Simulation summary

Boltzmann equation in r2SCAN, with Sr's mass set to 137.3 run on langasite-type Sr3Ga3NbSi2O14, temperature: 300, mass of: Sr, mass: 137.3 finished: share of the lattice thermal conductivity that is tunnelling between modes at 300 K by the Boltzmann equation in r2SCAN, with one element's mass changed = 28.19 %, share of the heat-carrying phonons' scattering that is by four-phonon collisions at 300 K by the Boltzmann equation in r2SCAN, with one element's mass changed = 15.8 %, free path beyond which half of the heat is carried at 300 K by the Boltzmann equation in r2SCAN, with one element's mass changed = 12.6 nm, lattice thermal conductivity along a at 300 K by the Boltzmann equation in r2SCAN, with one element's mass changed = 1.37 W/(m K), lattice thermal conductivity along b at 300 K by the Boltzmann equation in r2SCAN, with one element's mass changed = 1.37 W/(m K), lattice thermal conductivity along c at 300 K by the Boltzmann equation in r2SCAN, with one element's mass changed = 2.02 W/(m K)
Boltzmann equation in r2SCAN, with Sr's mass set to 226 run on SrSiO3 [R-3m], temperature: 300, mass of: Sr, mass: 226.0 finished: share of the lattice thermal conductivity that is tunnelling between modes at 300 K by the Boltzmann equation in r2SCAN, with one element's mass changed = 6.72 %, share of the heat-carrying phonons' scattering that is by four-phonon collisions at 300 K by the Boltzmann equation in r2SCAN, with one element's mass changed = 8.8 %, free path beyond which half of the heat is carried at 300 K by the Boltzmann equation in r2SCAN, with one element's mass changed = 22.0 nm, lattice thermal conductivity along a at 300 K by the Boltzmann equation in r2SCAN, with one element's mass changed = 6.53 W/(m K), lattice thermal conductivity along b at 300 K by the Boltzmann equation in r2SCAN, with one element's mass changed = 6.53 W/(m K), lattice thermal conductivity along c at 300 K by the Boltzmann equation in r2SCAN, with one element's mass changed = 8.76 W/(m K)
Boltzmann equation in r2SCAN, with Li's mass set to 39.1 run on KLiTe [P4/nmm], temperature: 300, mass of: Li, mass: 39.1 finished: share of the lattice thermal conductivity that is tunnelling between modes at 300 K by the Boltzmann equation in r2SCAN, with one element's mass changed = 5.47 %, share of the heat-carrying phonons' scattering that is by four-phonon collisions at 300 K by the Boltzmann equation in r2SCAN, with one element's mass changed = 13.5 %, free path beyond which half of the heat is carried at 300 K by the Boltzmann equation in r2SCAN, with one element's mass changed = 9.8 nm, lattice thermal conductivity along a at 300 K by the Boltzmann equation in r2SCAN, with one element's mass changed = 1.91 W/(m K), lattice thermal conductivity along b at 300 K by the Boltzmann equation in r2SCAN, with one element's mass changed = 1.91 W/(m K), lattice thermal conductivity along c at 300 K by the Boltzmann equation in r2SCAN, with one element's mass changed = 1.14 W/(m K)
Boltzmann equation in r2SCAN, with Sc's mass set to 114.8 run on Sc2Si2O7 [P21/c], temperature: 300, grain: 20, mass of: Sc, mass: 114.8 finished: share of the lattice thermal conductivity that is tunnelling between modes at 300 K by the Boltzmann equation in r2SCAN, with one element's mass changed = 4.34 %, share of the heat-carrying phonons' scattering that is by four-phonon collisions at 300 K by the Boltzmann equation in r2SCAN, with one element's mass changed = 8.4 %, free path beyond which half of the heat is carried at 300 K by the Boltzmann equation in r2SCAN, with one element's mass changed = 54.3 nm, lattice thermal conductivity along a at 300 K by the Boltzmann equation in r2SCAN, with one element's mass changed = 7.26 W/(m K), lattice thermal conductivity along b at 300 K by the Boltzmann equation in r2SCAN, with one element's mass changed = 6.38 W/(m K), lattice thermal conductivity along c at 300 K by the Boltzmann equation in r2SCAN, with one element's mass changed = 7.36 W/(m K)
Boltzmann equation in r2SCAN, with Ga's mass set to 190 run on hexagonal InGaO3 [P63/mmc], temperature: 300, mass of: Ga, mass: 190.0 finished: share of the lattice thermal conductivity that is tunnelling between modes at 300 K by the Boltzmann equation in r2SCAN, with one element's mass changed = 1.32 %, share of the heat-carrying phonons' scattering that is by four-phonon collisions at 300 K by the Boltzmann equation in r2SCAN, with one element's mass changed = 3.7 %, free path beyond which half of the heat is carried at 300 K by the Boltzmann equation in r2SCAN, with one element's mass changed = 110.0 nm, lattice thermal conductivity along a at 300 K by the Boltzmann equation in r2SCAN, with one element's mass changed = 22.64 W/(m K), lattice thermal conductivity along b at 300 K by the Boltzmann equation in r2SCAN, with one element's mass changed = 22.64 W/(m K), lattice thermal conductivity along c at 300 K by the Boltzmann equation in r2SCAN, with one element's mass changed = 18.79 W/(m K)
Boltzmann equation in r2SCAN, with Mg's mass set to 65.4 run on MgSnO3 [R3c], temperature: 300, mass of: Mg, mass: 65.4 finished: share of the lattice thermal conductivity that is tunnelling between modes at 300 K by the Boltzmann equation in r2SCAN, with one element's mass changed = 2.00 %, share of the heat-carrying phonons' scattering that is by four-phonon collisions at 300 K by the Boltzmann equation in r2SCAN, with one element's mass changed = 3.0 %, free path beyond which half of the heat is carried at 300 K by the Boltzmann equation in r2SCAN, with one element's mass changed = 118.3 nm, lattice thermal conductivity along a at 300 K by the Boltzmann equation in r2SCAN, with one element's mass changed = 15.31 W/(m K), lattice thermal conductivity along b at 300 K by the Boltzmann equation in r2SCAN, with one element's mass changed = 15.31 W/(m K), lattice thermal conductivity along c at 300 K by the Boltzmann equation in r2SCAN, with one element's mass changed = 18.13 W/(m K)
Boltzmann equation in r2SCAN+rVV10, with Hg's mass set to 112.4 run on ordered Hg0.5Zn0.5SiAs2 [I-4], temperature: 300, mass of: Hg, mass: 112.4 finished: share of the lattice thermal conductivity that is tunnelling between modes at 300 K by the Boltzmann equation in r2SCAN, with one element's mass changed = 1.63 %, share of the heat-carrying phonons' scattering that is by four-phonon collisions at 300 K by the Boltzmann equation in r2SCAN, with one element's mass changed = 19.5 %, free path beyond which half of the heat is carried at 300 K by the Boltzmann equation in r2SCAN, with one element's mass changed = 126.7 nm, lattice thermal conductivity along a at 300 K by the Boltzmann equation in r2SCAN, with one element's mass changed = 6.78 W/(m K), lattice thermal conductivity along b at 300 K by the Boltzmann equation in r2SCAN, with one element's mass changed = 6.78 W/(m K), lattice thermal conductivity along c at 300 K by the Boltzmann equation in r2SCAN, with one element's mass changed = 5.25 W/(m K)
Boltzmann equation in r2SCAN+rVV10, with Ge's mass set to 28.1 run on wurtzite-derived MgGeN2, temperature: 300, mass of: Ge, mass: 28.1 finished: share of the lattice thermal conductivity that is tunnelling between modes at 300 K by the Boltzmann equation in r2SCAN, with one element's mass changed = 0.49 %, share of the heat-carrying phonons' scattering that is by four-phonon collisions at 300 K by the Boltzmann equation in r2SCAN, with one element's mass changed = 2.3 %, free path beyond which half of the heat is carried at 300 K by the Boltzmann equation in r2SCAN, with one element's mass changed = 223.9 nm, lattice thermal conductivity along a at 300 K by the Boltzmann equation in r2SCAN, with one element's mass changed = 78.28 W/(m K), lattice thermal conductivity along b at 300 K by the Boltzmann equation in r2SCAN, with one element's mass changed = 77.92 W/(m K), lattice thermal conductivity along c at 300 K by the Boltzmann equation in r2SCAN, with one element's mass changed = 80.37 W/(m K)
Boltzmann equation in r2SCAN, with Ga's mass set to 27 run on stannite-type CuZn2GaS4, temperature: 300, mass of: Ga, mass: 27.0 finished: share of the lattice thermal conductivity that is tunnelling between modes at 300 K by the Boltzmann equation in r2SCAN, with one element's mass changed = 1.16 %, share of the heat-carrying phonons' scattering that is by four-phonon collisions at 300 K by the Boltzmann equation in r2SCAN, with one element's mass changed = 13.5 %, free path beyond which half of the heat is carried at 300 K by the Boltzmann equation in r2SCAN, with one element's mass changed = 296.9 nm, lattice thermal conductivity along a at 300 K by the Boltzmann equation in r2SCAN, with one element's mass changed = 12.77 W/(m K), lattice thermal conductivity along b at 300 K by the Boltzmann equation in r2SCAN, with one element's mass changed = 12.77 W/(m K), lattice thermal conductivity along c at 300 K by the Boltzmann equation in r2SCAN, with one element's mass changed = 13.48 W/(m K)
Boltzmann equation in r2SCAN+rVV10, with Pt's mass set to 106.4 run on K2PtO2 [Immm], temperature: 300, mass of: Pt, mass: 106.4 finished: share of the lattice thermal conductivity that is tunnelling between modes at 300 K by the Boltzmann equation in r2SCAN, with one element's mass changed = 1.07 %, share of the heat-carrying phonons' scattering that is by four-phonon collisions at 300 K by the Boltzmann equation in r2SCAN, with one element's mass changed = 12.6 %, free path beyond which half of the heat is carried at 300 K by the Boltzmann equation in r2SCAN, with one element's mass changed = 25.5 nm, lattice thermal conductivity along a at 300 K by the Boltzmann equation in r2SCAN, with one element's mass changed = 31.74 W/(m K), lattice thermal conductivity along b at 300 K by the Boltzmann equation in r2SCAN, with one element's mass changed = 6.12 W/(m K), lattice thermal conductivity along c at 300 K by the Boltzmann equation in r2SCAN, with one element's mass changed = 4.46 W/(m K)
Boltzmann equation in r2SCAN, with K's mass set to 7 run on K2SiN2 [Ibam], temperature: 300, mass of: K, mass: 7.0 finished: share of the lattice thermal conductivity that is tunnelling between modes at 300 K by the Boltzmann equation in r2SCAN, with one element's mass changed = 6.86 %, share of the heat-carrying phonons' scattering that is by four-phonon collisions at 300 K by the Boltzmann equation in r2SCAN, with one element's mass changed = 13.0 %, free path beyond which half of the heat is carried at 300 K by the Boltzmann equation in r2SCAN, with one element's mass changed = 13.5 nm, lattice thermal conductivity along a at 300 K by the Boltzmann equation in r2SCAN, with one element's mass changed = 2.50 W/(m K), lattice thermal conductivity along b at 300 K by the Boltzmann equation in r2SCAN, with one element's mass changed = 2.46 W/(m K), lattice thermal conductivity along c at 300 K by the Boltzmann equation in r2SCAN, with one element's mass changed = 17.07 W/(m K)
Boltzmann equation in r2SCAN, with Ge's mass set to 28.1 run on Li2GeS3 [Cmc21], temperature: 300, mass of: Ge, mass: 28.1 finished: share of the lattice thermal conductivity that is tunnelling between modes at 300 K by the Boltzmann equation in r2SCAN, with one element's mass changed = 2.88 %, share of the heat-carrying phonons' scattering that is by four-phonon collisions at 300 K by the Boltzmann equation in r2SCAN, with one element's mass changed = 13.3 %, free path beyond which half of the heat is carried at 300 K by the Boltzmann equation in r2SCAN, with one element's mass changed = 63.1 nm, lattice thermal conductivity along a at 300 K by the Boltzmann equation in r2SCAN, with one element's mass changed = 5.78 W/(m K), lattice thermal conductivity along b at 300 K by the Boltzmann equation in r2SCAN, with one element's mass changed = 6.53 W/(m K), lattice thermal conductivity along c at 300 K by the Boltzmann equation in r2SCAN, with one element's mass changed = 7.92 W/(m K)
Boltzmann equation in r2SCAN, with O's mass set to 72 run on GaGeO3 [P-31m], temperature: 300, mass of: O, mass: 72.0 finished: share of the lattice thermal conductivity that is tunnelling between modes at 300 K by the Boltzmann equation in r2SCAN, with one element's mass changed = 2.55 %, share of the heat-carrying phonons' scattering that is by four-phonon collisions at 300 K by the Boltzmann equation in r2SCAN, with one element's mass changed = 3.6 %, free path beyond which half of the heat is carried at 300 K by the Boltzmann equation in r2SCAN, with one element's mass changed = 71.2 nm, lattice thermal conductivity along a at 300 K by the Boltzmann equation in r2SCAN, with one element's mass changed = 18.38 W/(m K), lattice thermal conductivity along b at 300 K by the Boltzmann equation in r2SCAN, with one element's mass changed = 18.38 W/(m K), lattice thermal conductivity along c at 300 K by the Boltzmann equation in r2SCAN, with one element's mass changed = 11.67 W/(m K)
Boltzmann equation in r2SCAN+rVV10, with Zn's mass set to 200.6 run on K4ZnAs2 [R-3m], temperature: 300, mass of: Zn, mass: 200.6 finished: share of the lattice thermal conductivity that is tunnelling between modes at 300 K by the Boltzmann equation in r2SCAN, with one element's mass changed = 8.33 %, share of the heat-carrying phonons' scattering that is by four-phonon collisions at 300 K by the Boltzmann equation in r2SCAN, with one element's mass changed = 10.4 %, free path beyond which half of the heat is carried at 300 K by the Boltzmann equation in r2SCAN, with one element's mass changed = 21.0 nm, lattice thermal conductivity along a at 300 K by the Boltzmann equation in r2SCAN, with one element's mass changed = 1.23 W/(m K), lattice thermal conductivity along b at 300 K by the Boltzmann equation in r2SCAN, with one element's mass changed = 1.23 W/(m K), lattice thermal conductivity along c at 300 K by the Boltzmann equation in r2SCAN, with one element's mass changed = 1.32 W/(m K)
Boltzmann equation in r2SCAN, with Li's mass set to 23 run on LiInSi2O6 [C2/c], temperature: 300, mass of: Li, mass: 23.0 finished: share of the lattice thermal conductivity that is tunnelling between modes at 300 K by the Boltzmann equation in r2SCAN, with one element's mass changed = 8.07 %, share of the heat-carrying phonons' scattering that is by four-phonon collisions at 300 K by the Boltzmann equation in r2SCAN, with one element's mass changed = 9.5 %, free path beyond which half of the heat is carried at 300 K by the Boltzmann equation in r2SCAN, with one element's mass changed = 38.0 nm, lattice thermal conductivity along a at 300 K by the Boltzmann equation in r2SCAN, with one element's mass changed = 5.02 W/(m K), lattice thermal conductivity along b at 300 K by the Boltzmann equation in r2SCAN, with one element's mass changed = 5.55 W/(m K), lattice thermal conductivity along c at 300 K by the Boltzmann equation in r2SCAN, with one element's mass changed = 9.27 W/(m K)
Boltzmann equation in r2SCAN, with Ti's mass set to 5 run on Ti2SnO6 [P-31m], temperature: 300, mass of: Ti, mass: 5.0 finished: share of the lattice thermal conductivity that is tunnelling between modes at 300 K by the Boltzmann equation in r2SCAN, with one element's mass changed = 6.39 %, share of the heat-carrying phonons' scattering that is by four-phonon collisions at 300 K by the Boltzmann equation in r2SCAN, with one element's mass changed = 6.7 %, free path beyond which half of the heat is carried at 300 K by the Boltzmann equation in r2SCAN, with one element's mass changed = 73.6 nm, lattice thermal conductivity along a at 300 K by the Boltzmann equation in r2SCAN, with one element's mass changed = 11.32 W/(m K), lattice thermal conductivity along b at 300 K by the Boltzmann equation in r2SCAN, with one element's mass changed = 11.32 W/(m K), lattice thermal conductivity along c at 300 K by the Boltzmann equation in r2SCAN, with one element's mass changed = 11.60 W/(m K)
Boltzmann equation in r2SCAN, with Sc's mass set to 12 run on half-Heusler ScPtSb [F-43m], temperature: 300, mass of: Sc, mass: 12.0 finished: share of the lattice thermal conductivity that is tunnelling between modes at 300 K by the Boltzmann equation in r2SCAN, with one element's mass changed = 0.37 %, share of the heat-carrying phonons' scattering that is by four-phonon collisions at 300 K by the Boltzmann equation in r2SCAN, with one element's mass changed = 8.3 %, free path beyond which half of the heat is carried at 300 K by the Boltzmann equation in r2SCAN, with one element's mass changed = 66.9 nm, lattice thermal conductivity along a at 300 K by the Boltzmann equation in r2SCAN, with one element's mass changed = 15.12 W/(m K), lattice thermal conductivity along b at 300 K by the Boltzmann equation in r2SCAN, with one element's mass changed = 15.12 W/(m K), lattice thermal conductivity along c at 300 K by the Boltzmann equation in r2SCAN, with one element's mass changed = 15.12 W/(m K)
Boltzmann equation in r2SCAN+rVV10, with Mg's mass set to 112.4 run on Cu2MgGeTe4 [I-42m], temperature: 300, mass of: Mg, mass: 112.4 finished: share of the lattice thermal conductivity that is tunnelling between modes at 300 K by the Boltzmann equation in r2SCAN, with one element's mass changed = 1.98 %, share of the heat-carrying phonons' scattering that is by four-phonon collisions at 300 K by the Boltzmann equation in r2SCAN, with one element's mass changed = 16.9 %, free path beyond which half of the heat is carried at 300 K by the Boltzmann equation in r2SCAN, with one element's mass changed = 87.4 nm, lattice thermal conductivity along a at 300 K by the Boltzmann equation in r2SCAN, with one element's mass changed = 5.39 W/(m K), lattice thermal conductivity along b at 300 K by the Boltzmann equation in r2SCAN, with one element's mass changed = 5.39 W/(m K), lattice thermal conductivity along c at 300 K by the Boltzmann equation in r2SCAN, with one element's mass changed = 4.31 W/(m K)
Boltzmann equation in r2SCAN, with Ho's mass set to 88.9 run on Ho3ScO6 [R-3], temperature: 300, mass of: Ho, mass: 88.9 finished: share of the lattice thermal conductivity that is tunnelling between modes at 300 K by the Boltzmann equation in r2SCAN, with one element's mass changed = 3.67 %, share of the heat-carrying phonons' scattering that is by four-phonon collisions at 300 K by the Boltzmann equation in r2SCAN, with one element's mass changed = 2.1 %, free path beyond which half of the heat is carried at 300 K by the Boltzmann equation in r2SCAN, with one element's mass changed = 98.2 nm, lattice thermal conductivity along a at 300 K by the Boltzmann equation in r2SCAN, with one element's mass changed = 13.67 W/(m K), lattice thermal conductivity along b at 300 K by the Boltzmann equation in r2SCAN, with one element's mass changed = 13.67 W/(m K), lattice thermal conductivity along c at 300 K by the Boltzmann equation in r2SCAN, with one element's mass changed = 12.57 W/(m K)
Boltzmann equation in r2SCAN, with Zn's mass set to 24.3 run on ZnAl10O16 [R3m], temperature: 300, mass of: Zn, mass: 24.3 finished: share of the lattice thermal conductivity that is tunnelling between modes at 300 K by the Boltzmann equation in r2SCAN, with one element's mass changed = 5.52 %, share of the heat-carrying phonons' scattering that is by four-phonon collisions at 300 K by the Boltzmann equation in r2SCAN, with one element's mass changed = 2.1 %, free path beyond which half of the heat is carried at 300 K by the Boltzmann equation in r2SCAN, with one element's mass changed = 105.7 nm, lattice thermal conductivity along a at 300 K by the Boltzmann equation in r2SCAN, with one element's mass changed = 27.85 W/(m K), lattice thermal conductivity along b at 300 K by the Boltzmann equation in r2SCAN, with one element's mass changed = 27.85 W/(m K), lattice thermal conductivity along c at 300 K by the Boltzmann equation in r2SCAN, with one element's mass changed = 26.54 W/(m K)
Boltzmann equation in r2SCAN, with Sb's mass set to 74.9 run on ordered Ga0.75Al0.25Sb [P-43m], temperature: 300, mass of: Sb, mass: 74.9 finished: share of the lattice thermal conductivity that is tunnelling between modes at 300 K by the Boltzmann equation in r2SCAN, with one element's mass changed = 0.61 %, share of the heat-carrying phonons' scattering that is by four-phonon collisions at 300 K by the Boltzmann equation in r2SCAN, with one element's mass changed = 12.3 %, free path beyond which half of the heat is carried at 300 K by the Boltzmann equation in r2SCAN, with one element's mass changed = 350.3 nm, lattice thermal conductivity along a at 300 K by the Boltzmann equation in r2SCAN, with one element's mass changed = 26.94 W/(m K), lattice thermal conductivity along b at 300 K by the Boltzmann equation in r2SCAN, with one element's mass changed = 26.94 W/(m K), lattice thermal conductivity along c at 300 K by the Boltzmann equation in r2SCAN, with one element's mass changed = 26.94 W/(m K)
Boltzmann equation in r2SCAN, with O's mass set to 64 run on Ba2In2O5 [Ima2], temperature: 300, mass of: O, mass: 64.0 finished: share of the lattice thermal conductivity that is tunnelling between modes at 300 K by the Boltzmann equation in r2SCAN, with one element's mass changed = 19.89 %, share of the heat-carrying phonons' scattering that is by four-phonon collisions at 300 K by the Boltzmann equation in r2SCAN, with one element's mass changed = 10.9 %, free path beyond which half of the heat is carried at 300 K by the Boltzmann equation in r2SCAN, with one element's mass changed = 18.3 nm, lattice thermal conductivity along a at 300 K by the Boltzmann equation in r2SCAN, with one element's mass changed = 1.94 W/(m K), lattice thermal conductivity along b at 300 K by the Boltzmann equation in r2SCAN, with one element's mass changed = 2.10 W/(m K), lattice thermal conductivity along c at 300 K by the Boltzmann equation in r2SCAN, with one element's mass changed = 2.14 W/(m K)
Boltzmann equation in r2SCAN, with Mg's mass set to 63.5 run on Mg3Ga2S6 [R3], temperature: 300, mass of: Mg, mass: 63.5 finished: share of the lattice thermal conductivity that is tunnelling between modes at 300 K by the Boltzmann equation in r2SCAN, with one element's mass changed = 2.08 %, share of the heat-carrying phonons' scattering that is by four-phonon collisions at 300 K by the Boltzmann equation in r2SCAN, with one element's mass changed = 9.7 %, free path beyond which half of the heat is carried at 300 K by the Boltzmann equation in r2SCAN, with one element's mass changed = 115.4 nm, lattice thermal conductivity along a at 300 K by the Boltzmann equation in r2SCAN, with one element's mass changed = 6.14 W/(m K), lattice thermal conductivity along b at 300 K by the Boltzmann equation in r2SCAN, with one element's mass changed = 6.14 W/(m K), lattice thermal conductivity along c at 300 K by the Boltzmann equation in r2SCAN, with one element's mass changed = 6.11 W/(m K)
Boltzmann equation in r2SCAN+rVV10, with As's mass set to 127.6 run on CuGa2AsTe2 [I-4m2], temperature: 300, mass of: As, mass: 127.6 finished: share of the lattice thermal conductivity that is tunnelling between modes at 300 K by the Boltzmann equation in r2SCAN, with one element's mass changed = 0.54 %, share of the heat-carrying phonons' scattering that is by four-phonon collisions at 300 K by the Boltzmann equation in r2SCAN, with one element's mass changed = 16.6 %, free path beyond which half of the heat is carried at 300 K by the Boltzmann equation in r2SCAN, with one element's mass changed = 205.6 nm, lattice thermal conductivity along a at 300 K by the Boltzmann equation in r2SCAN, with one element's mass changed = 18.71 W/(m K), lattice thermal conductivity along b at 300 K by the Boltzmann equation in r2SCAN, with one element's mass changed = 18.71 W/(m K), lattice thermal conductivity along c at 300 K by the Boltzmann equation in r2SCAN, with one element's mass changed = 12.21 W/(m K)
Boltzmann equation in r2SCAN+rVV10, with K's mass set to 85.5 run on KInTe2 [I4/mcm], temperature: 300, mass of: K, mass: 85.5 finished: share of the lattice thermal conductivity that is tunnelling between modes at 300 K by the Boltzmann equation in r2SCAN, with one element's mass changed = 5.00 %, share of the heat-carrying phonons' scattering that is by four-phonon collisions at 300 K by the Boltzmann equation in r2SCAN, with one element's mass changed = 16.0 %, free path beyond which half of the heat is carried at 300 K by the Boltzmann equation in r2SCAN, with one element's mass changed = 14.5 nm, lattice thermal conductivity along a at 300 K by the Boltzmann equation in r2SCAN, with one element's mass changed = 0.91 W/(m K), lattice thermal conductivity along b at 300 K by the Boltzmann equation in r2SCAN, with one element's mass changed = 0.91 W/(m K), lattice thermal conductivity along c at 300 K by the Boltzmann equation in r2SCAN, with one element's mass changed = 2.26 W/(m K)
Boltzmann equation in r2SCAN, with Hf's mass set to 47.9 run on Zn3Hf2O7 [Cmc21], temperature: 300, mass of: Hf, mass: 47.9 finished: share of the lattice thermal conductivity that is tunnelling between modes at 300 K by the Boltzmann equation in r2SCAN, with one element's mass changed = 20.92 %, share of the heat-carrying phonons' scattering that is by four-phonon collisions at 300 K by the Boltzmann equation in r2SCAN, with one element's mass changed = 7.1 %, free path beyond which half of the heat is carried at 300 K by the Boltzmann equation in r2SCAN, with one element's mass changed = 33.2 nm, lattice thermal conductivity along a at 300 K by the Boltzmann equation in r2SCAN, with one element's mass changed = 3.80 W/(m K), lattice thermal conductivity along b at 300 K by the Boltzmann equation in r2SCAN, with one element's mass changed = 3.64 W/(m K), lattice thermal conductivity along c at 300 K by the Boltzmann equation in r2SCAN, with one element's mass changed = 3.69 W/(m K)
Boltzmann equation in r2SCAN, with Mg's mass set to 65.4 run on MgGeO3 ilmenite, temperature: 300, grain: 20, mass of: Mg, mass: 65.4 finished: share of the lattice thermal conductivity that is tunnelling between modes at 300 K by the Boltzmann equation in r2SCAN, with one element's mass changed = 2.00 %, share of the heat-carrying phonons' scattering that is by four-phonon collisions at 300 K by the Boltzmann equation in r2SCAN, with one element's mass changed = 4.0 %, free path beyond which half of the heat is carried at 300 K by the Boltzmann equation in r2SCAN, with one element's mass changed = 68.8 nm, lattice thermal conductivity along a at 300 K by the Boltzmann equation in r2SCAN, with one element's mass changed = 16.00 W/(m K), lattice thermal conductivity along b at 300 K by the Boltzmann equation in r2SCAN, with one element's mass changed = 16.00 W/(m K), lattice thermal conductivity along c at 300 K by the Boltzmann equation in r2SCAN, with one element's mass changed = 13.87 W/(m K)
Boltzmann equation in r2SCAN, with Cu's mass set to 32 run on delafossite CuScO2 [R-3m], temperature: 300, mass of: Cu, mass: 32.0 finished: share of the lattice thermal conductivity that is tunnelling between modes at 300 K by the Boltzmann equation in r2SCAN, with one element's mass changed = 0.65 %, share of the heat-carrying phonons' scattering that is by four-phonon collisions at 300 K by the Boltzmann equation in r2SCAN, with one element's mass changed = 16.8 %, free path beyond which half of the heat is carried at 300 K by the Boltzmann equation in r2SCAN, with one element's mass changed = 122.2 nm, lattice thermal conductivity along a at 300 K by the Boltzmann equation in r2SCAN, with one element's mass changed = 22.86 W/(m K), lattice thermal conductivity along b at 300 K by the Boltzmann equation in r2SCAN, with one element's mass changed = 22.86 W/(m K), lattice thermal conductivity along c at 300 K by the Boltzmann equation in r2SCAN, with one element's mass changed = 33.26 W/(m K)
Boltzmann equation in r2SCAN, with Mg's mass set to 9 run on chalcopyrite MgSnAs2, temperature: 300, mass of: Mg, mass: 9.0 finished: share of the lattice thermal conductivity that is tunnelling between modes at 300 K by the Boltzmann equation in r2SCAN, with one element's mass changed = 1.00 %, share of the heat-carrying phonons' scattering that is by four-phonon collisions at 300 K by the Boltzmann equation in r2SCAN, with one element's mass changed = 9.0 %, free path beyond which half of the heat is carried at 300 K by the Boltzmann equation in r2SCAN, with one element's mass changed = 280.8 nm, lattice thermal conductivity along a at 300 K by the Boltzmann equation in r2SCAN, with one element's mass changed = 13.86 W/(m K), lattice thermal conductivity along b at 300 K by the Boltzmann equation in r2SCAN, with one element's mass changed = 13.86 W/(m K), lattice thermal conductivity along c at 300 K by the Boltzmann equation in r2SCAN, with one element's mass changed = 14.49 W/(m K)
Boltzmann equation in r2SCAN, with Ga's mass set to 114.8 run on Sc3GaS6 [R3], temperature: 300, mass of: Ga, mass: 114.8 finished: share of the lattice thermal conductivity that is tunnelling between modes at 300 K by the Boltzmann equation in r2SCAN, with one element's mass changed = 32.95 %, share of the heat-carrying phonons' scattering that is by four-phonon collisions at 300 K by the Boltzmann equation in r2SCAN, with one element's mass changed = 17.8 %, free path beyond which half of the heat is carried at 300 K by the Boltzmann equation in r2SCAN, with one element's mass changed = 12.6 nm, lattice thermal conductivity along a at 300 K by the Boltzmann equation in r2SCAN, with one element's mass changed = 1.17 W/(m K), lattice thermal conductivity along b at 300 K by the Boltzmann equation in r2SCAN, with one element's mass changed = 1.17 W/(m K), lattice thermal conductivity along c at 300 K by the Boltzmann equation in r2SCAN, with one element's mass changed = 1.28 W/(m K)
Boltzmann equation in r2SCAN, with Ga's mass set to 27 run on Ga2SiO5 [Pnnm], temperature: 300, mass of: Ga, mass: 27.0 finished: share of the lattice thermal conductivity that is tunnelling between modes at 300 K by the Boltzmann equation in r2SCAN, with one element's mass changed = 12.38 %, share of the heat-carrying phonons' scattering that is by four-phonon collisions at 300 K by the Boltzmann equation in r2SCAN, with one element's mass changed = 9.3 %, free path beyond which half of the heat is carried at 300 K by the Boltzmann equation in r2SCAN, with one element's mass changed = 32.8 nm, lattice thermal conductivity along a at 300 K by the Boltzmann equation in r2SCAN, with one element's mass changed = 4.23 W/(m K), lattice thermal conductivity along b at 300 K by the Boltzmann equation in r2SCAN, with one element's mass changed = 7.45 W/(m K), lattice thermal conductivity along c at 300 K by the Boltzmann equation in r2SCAN, with one element's mass changed = 7.45 W/(m K)
Boltzmann equation in r2SCAN, with Sr's mass set to 40.1 run on Sr2CaTeO6 [P21/c], temperature: 300, mass of: Sr, mass: 40.1 finished: share of the lattice thermal conductivity that is tunnelling between modes at 300 K by the Boltzmann equation in r2SCAN, with one element's mass changed = 12.27 %, share of the heat-carrying phonons' scattering that is by four-phonon collisions at 300 K by the Boltzmann equation in r2SCAN, with one element's mass changed = 11.4 %, free path beyond which half of the heat is carried at 300 K by the Boltzmann equation in r2SCAN, with one element's mass changed = 26.7 nm, lattice thermal conductivity along a at 300 K by the Boltzmann equation in r2SCAN, with one element's mass changed = 3.37 W/(m K), lattice thermal conductivity along b at 300 K by the Boltzmann equation in r2SCAN, with one element's mass changed = 3.26 W/(m K), lattice thermal conductivity along c at 300 K by the Boltzmann equation in r2SCAN, with one element's mass changed = 3.57 W/(m K)